First-principles data

Tl2HgSe2 (space group P21/c), neutral Se vacancy, 30-atom cell, from the pure elements by r2SCAN+D4+SOC (remark: doubtful: it includes the strain energy of another functional's geometry) → formation energy 1.25 eV
CaGaAlS₄ (space group Cmcm), Sᵢ⁰, 56-atom cell, from the pure elements by rev-vdW-DF2 (remark: doubtful: it includes the strain energy of another functional's geometry) → formation energy 0.88 eV
HgZnSSe (space group Pm), S_Se⁰ (next to 3 Hg and 1 Zn), 32-atom cell, from the pure elements by PET-OMAD-S (machine-learned potential) → formation energy -0.16 eV
Pt₃SSe₃Te₂ (space group Cm), Te_Se⁰ (site 1 of 3), 27-atom cell, from the pure elements by r2SCAN+D3(BJ)-ATM (remark: doubtful: it includes the strain energy of another functional's geometry) → formation energy 0.29 eV
V2Mo (space group Fd-3m), neutral Mo vacancy, 24-atom cell, Mo-rich by MS1 → formation energy 5.42 eV
AgIn₆Au₅Sn₃ (space group P1), Sn_Au⁰ (next to 1 Ag, 6 In and 1 Sn), 30-atom cell, from the pure elements by SevenNet-0 (machine-learned potential) → formation energy 0.72 eV
MgV₄GaC₂ (space group P6̄m2), Ga_Mg⁰, 32-atom cell, from the pure elements by r2SCAN+SOC → formation energy -1.24 eV
ScRhPt2 (space group P4/mmm), neutral Pt-on-Sc antisite, 32-atom cell, from the pure elements by PBEsol → formation energy 3.77 eV
Hg₂ZnO₃ (space group Cmc2₁), V_O⁰ (2-fold site), 36-atom cell, from the pure elements by MACE-MPA-0 (machine-learned potential) → formation energy 1.71 eV
ScPt₂Zn₂Ga₂ (space group R3̄m), Ga_Pt⁰, 28-atom cell, from the pure elements by PBEsol → formation energy 1.20 eV
MoMnGaN (space group P3̄m1), Mn_Ga⁰, 32-atom cell, from the pure elements by r2SCAN (remark: doubtful: it includes the strain energy of another functional's geometry) → formation energy 0.01 eV
ordered Cd₀.₈₇₅Hg₀.₁₂₅Se (space group P3m1), V_Cd⁰ (site 3 of 7), 48-atom cell, from the pure elements by r2SCAN → formation energy 3.72 eV
C₆NH₆Br₃ (space group P2₁/m), V_H⁰ (site 3 of 5), 32-atom cell, from the pure elements by rev-vdW-DF2 → formation energy 2.79 eV
NaSrCuF₆ (space group P312), Arᵢ⁰, 27-atom cell, from the pure elements by WC (remark: doubtful: it includes the strain energy of another functional's geometry) → formation energy 1.31 eV
Ti₂MnFePt₂Al₂ (space group P4̄m2), Al_Ti⁰, 32-atom cell, from the pure elements by r2SCAN (remark: doubtful) → formation energy -0.62 eV
Sr2MgAg3Al4 (space group P-4m2), neutral Ag interstitial, 30-atom cell, from the pure elements by vdW-DF-C09 (remark: doubtful: it includes the strain energy of another functional's geometry) → formation energy 1.16 eV
In2GaAl5N8 (space group Cm), neutral N vacancy (site 6 of 8), 32-atom cell, from the pure elements by PBEsol → formation energy 4.92 eV
Ba4Zn3Ge (space group Pmm2), neutral Zn-on-Ge antisite, 32-atom cell, from the pure elements by HSE06 (remark: doubtful: it includes the strain energy of another functional's geometry) → formation energy 0.67 eV
Sb₂Se (space group P3̄m1), Bᵢ⁰, 36-atom cell, Sb-rich by optB88-vdW (remark: doubtful: it includes the strain energy of another functional's geometry) → formation energy 2.84 eV
NbW3S3Se5 (space group Pm), neutral S vacancy (site 2 of 3), 24-atom cell, from the pure elements by HSE06 (remark: doubtful: it includes the strain energy of another functional's geometry) → formation energy 3.62 eV
ordered NbW₀.₅Mo₀.₅ (space group P4/mmm), Cᵢ⁰, 32-atom cell, from the pure elements by PBEsol → formation energy 0.31 eV
SrAgIn₂ (space group Cmcm), In_Ag⁰, 32-atom cell, from the pure elements by LDA (remark: doubtful: it includes the strain energy of another functional's geometry) → formation energy -0.20 eV
Nb3Ru (space group Pm-3n), neutral Ru vacancy, 32-atom cell, Ru-rich by PBEsol → formation energy 4.34 eV
Bi₅S₇ (space group C2/m), V_Bi⁰ (site 1 of 3), 36-atom cell, Bi-rich by SG4 (remark: doubtful: it includes the strain energy of another functional's geometry) → formation energy -0.24 eV
CaCu₂P₂ (space group I4/mmm), V_Cu⁰, 25-atom cell, from the pure elements by LDA (remark: doubtful: it includes the strain energy of another functional's geometry) → formation energy 0.11 eV
Sn₂Ge₇C₃ (space group Cm), V_Ge⁰ (site 2 of 7), 48-atom cell, from the pure elements by r2SCAN → formation energy 2.15 eV
Th₃Sb₄ (space group I4̄3d), Hᵢ⁰, 28-atom cell, Sb-rich by OFR2 (remark: doubtful) → formation energy 0.55 eV
Pt₃NiAl₅ (space group P3m1), Niᵢ⁰, 36-atom cell, from the pure elements by PBEsol → formation energy -1.25 eV
Si₈CGe₇ (space group Pmm2), V_Si⁰ (site 2 of 6), 32-atom cell, from the pure elements by HSE06 (remark: doubtful: it includes the strain energy of another functional's geometry) → formation energy 2.68 eV
In7AlSb8 (space group Amm2), neutral Al-on-In antisite (site 2 of 4), 32-atom cell, from the pure elements by PBEsol → formation energy -0.08 eV
CaCu₆As₂ (space group P4/mmm), As_Cu⁰ (12-fold site), 36-atom cell, from the pure elements by MACE-MPA-0 (machine-learned potential) → formation energy -0.04 eV
GeAl2O4 (space group Ama2), neutral Ge interstitial, 42-atom cell, from the pure elements by HSE06 → formation energy 4.27 eV